Calculated properties

Within PET-OMAD-S (machine-learned potential), the (100) AgAuBaMg2 surface (I4mm) (8.9 Å thick film) is found to have a specific surface energy of 0.68 J/m2.